Simulation summary

* amorphous B39C25N25Si11 at 2.916 g/cm³: r2SCAN+rVV10 (remark: a learned potential made the glass) Young modulus 355 GPa, avg. bond length 1.626 angstrom, energy of formation -0.277 eV per atom, p 8.1 GPa
* amorphous Ge20Si5S45Te30: r2SCAN+rVV10 (remark: a learned potential made the glass) mass density ρm 3.681 g/cm3, Young modulus 16.1 GPa, CN_avg 2.55, avg. bond length 2.368 angstrom, energy of formation -0.216 eV per atom
* amorphous Si20Ge7S73: r2SCAN+D3 (remark: a learned potential made the glass) ΔEf -0.445 eV per atom
* amorphous B38Y34Si28 oxide: r2SCAN+rVV10 (remark: a learned potential made the glass) mass density ρm 3.436 g/cm3, Young modulus 78.8 GPa, average cation coordination number 4.64, avg. bond length 1.922 angstrom, energy of formation -3.15 eV per atom
* amorphous Si0.3N0.2O0.1H0.4 (2.102 g/cm3): r2SCAN with HSE06's shift (remark: a learned potential made the glass; this method failed a lab check: refractive index) n at 633 nm 1.819
* amorphous Si0.75B0.25O0.54N0.89: r2SCAN (remark: a learned potential made the glass) low-frequency dielectric constant 6.02
* amorphous As0.25Sb0.25Se0.5: r2SCAN with HSE06's shift (remark: a learned potential made the glass) n at 1550 nm 3.381
* amorphous Se48Te27Ge20Sb5: r2SCAN (remark: a learned potential made the glass) low-frequency dielectric constant 13.0
* amorphous As41Sb11Ge9Te39: r2SCAN+rVV10 (remark: a learned potential made the glass) mass density ρm 5.360 g/cm3, Young modulus 23.1 GPa, CN_avg 2.76, avg. bond length 2.643 angstrom, energy of formation 0.0813 eV per atom
* amorphous Te42Ge29Si21In8: r2SCAN with HSE06's shift (remark: a learned potential made the glass; this method failed a lab check: Tauc gap, between like materials) calculated Tauc gap energy ET 0.599 eV
* amorphous Al2O3-SiO2-MgO (32.3 mol% MgO and 29 mol% Al2O3, balance SiO2): r2SCAN (remark: a learned potential made the glass) low-frequency dielectric constant 7.43
* amorphous Te76Ge18Si6: r2SCAN+D3 (remark: a learned potential made the glass) ΔEf 0.0642 eV per atom